First-principles data

Within r2SCAN-D4//ωB97X-D3(BJ), the gas-phase DEA reaction IrI3 + e⁻ → IrI2 + I⁻ (remark: not checked against measurements; a ground state's spin is unsure) is found to have a 0 K thermochemical threshold energy of -1.52 eV. the gas-phase ion-pair formation e⁻ + GaMe2(acac) → GaMe2⁺ + acac⁻ + e⁻ (acac: acetylacetonato) was studied in PBE0-D3(BJ)//ωB97X-D3(BJ) (remark: not checked against measurements), where its 0 K thermochemical threshold energy equals 7.80 eV. the gas-phase dissociative ionization e⁻ + AlMe3(CO) → AlMe2(CO) + CH3⁺ + 2 e⁻ was studied in B2GP-PLYP-D3(BJ)//ωB97X-D3(BJ) (remark: not checked against measurements), where its 0 K thermochemical threshold energy equals 12.77 eV. Within ωB97M-V//ωB97X-D3(BJ), the gas-phase dissociative electron attachment e⁻ + GaMe2(NH2) → GaMe2⁻ + NH2 (remark: not checked against measurements) is found to have a 0 K thermochemical threshold energy of 3.00 eV. O atom elimination from VOF3 upon gas-phase electron capture to leave the VF3⁻ anion was studied in B2GP-PLYP-D3(BJ)//ωB97X-D3(BJ) (remark: not checked against measurements), where its 0 K thermochemical threshold energy equals 4.47 eV. Within r2SCAN-D4//ωB97X-D3(BJ), the gas-phase ion-pair formation e⁻ + GeH2Ph → GeHPh⁺ + H⁻ + e⁻ (remark: not checked against measurements) is found to have a 0 K thermochemical threshold energy of 9.60 eV. Within ωB97M-V//ωB97X-D3(BJ), the gas-phase ion-pair formation e⁻ + InMe(OAc) → InMe⁺ + OAc⁻ + e⁻ (remark: not checked against measurements) is found to have a 0 K thermochemical threshold energy of 7.13 eV. Within PBE0-D3(BJ)//ωB97X-D3(BJ), the gas-phase DEA reaction ZrHCl + e⁻ → ZrCl + H⁻ (remark: not checked against measurements; a ground state's spin is unsure) is found to have a 0 K thermochemical threshold energy of 2.37 eV. Within ωB97M-V//ωB97X-D3(BJ), the reaction ZnCl(NiPr2)(g) + e⁻ → ZnCl⁺(g) + NiPr2(g) + 2e⁻ (remark: not checked against measurements) is found to have a 0 K thermochemical threshold energy of 11.90 eV. Within r2SCAN-D4//ωB97X-D3(BJ), the gas-phase dissociative ionization e⁻ + Ru(EtCp)Me(CO) → RuMe(CO)⁺ + EtCp + 2 e⁻ (remark: not checked against measurements) is found to have a 0 K thermochemical threshold energy of 11.20 eV. Within B2GP-PLYP-D3(BJ)//ωB97X-D3(BJ), the gas-phase ion-pair formation e⁻ + 4-CF3C6H4NH2 → C6H6N⁺ (SMILES Nc1cc[c]cc1) + CF3⁻ + e⁻ (parent molecule: 4-(trifluoromethyl)aniline) (remark: not checked against measurements) is found to have a 0 K thermochemical threshold energy of 10.82 eV. Within PBE0-D3(BJ)//ωB97X-D3(BJ), the gas-phase dissociative ionization e⁻ + BBr3 → BBr2⁺ + Br + 2 e⁻ (remark: not checked against measurements) is found to have a 0 K thermochemical threshold energy of 11.41 eV.